Calculated properties

According to RPBE, the coincidence interface of RhAl(110) with O-terminated α-quartz SiO2(0001) (matched at 10:6 surface cells, rotated by 0°, SiO2 strained by 0.9% and -1.1%) (remark: not checked against measurements; an idealized interface; a lower structure may exist; the partner has distorted; the bare oxygen-rich face may have a lower form) has a W_sep for cleavage within the RhAl, interfacial RhAl layer left on the interface of 3.27 J m⁻².